Crystal & Space group & experimental value & Method & Enthalpy of formation [eV/atom] \\
\hline
CdTl$_2$C$_6$Se$_2$ & P6$_3$mc, hexagonal & - & r2SCAN+rVV10 & -0.20 \\
SrPbO2 & Fdd2 & - & rev-vdW-DF2 & -2.04 \\
RbTlAc$_2$Te$_4$ & R$\bar{3}$m, rhombohedral & - & r2SCAN+rVV10 & -1.55 \\
AgMn$_2$GaS$_4$ & Pmn2$_1$, orthorhombic & - & r²SCAN & -0.88 \\
Cs5Cd2Tl10 & Amm2 & - & r2SCAN+rVV10 & -0.17 \\
ThPtIn & Pnma, orthorhombic & - & r²SCAN & -1.00 \\
B1 strontium monosulfide & - & formation enthalpy = -108.3 kcal/mol, or -2.348 eV/atom (298 K) & r²SCAN & -2.46 \\
Li$_2$PdSn & F$\bar{4}$3m, cubic & - & GGA-PBE & -0.58 \\
MgBeSiO$_4$ & I$\bar{4}$, tetragonal & - & r²SCAN & -2.95 \\
Li$_2$NiO$_3$ & C2/m, monoclinic & - & GGA-PBE & -1.46 \\
ScOCl (scandium oxide chloride) & Pmmn, orthorhombic & formation enthalpy = -957.3 kJ/mol (298 K) & optB86b-vdW & -3.18 \\
SrIrP & P213 & - & GGA-PBE & -0.99 \\
CaPb$_2$F$_6$ & P$\bar{3}$m1, trigonal & - & HSE & -2.94 \\
Ta$_4$V$_7$Os$_2$Ir$_3$ & P1, triclinic & - & r²SCAN & -0.46 \\
Rb4RhO5 & I4 & - & r²SCAN & -1.19 \\
CsIr2GeSi & I4mm & - & r²SCAN & -0.41 \\